DFT results

formula & symmetry & method & formation energy from the elements [eV atom⁻¹] \\
\hline
TlZn8Te6Se3 & P1 & r2SCAN+rVV10 & -0.54 \\
CrTi2O6 & Pmma & DFT (r2SCAN) & -2.92 \\
KInS$_{2}$ & R$\bar{3}$m, no. 166 & DFT (r2SCAN) & -1.14 \\
GeSb$_{4}$Se$_{7}$ & C2/m, no. 12 & vdW-DF-cx & -0.23 \\
HgBe$_{4}$Te$_{5}$ & I$\bar{4}$, no. 82 & DFT (r2SCAN) & -0.39 \\
Zr8O3N2 & C2/m & DFT (r2SCAN) & -1.93 \\
LiReO$_{3}$ & Pccn, no. 56 & DFT (r2SCAN) & -1.82 \\
FrGaSiO$_{4}$ & Pna2$_{1}$, no. 33 & r2SCANh & -2.56 \\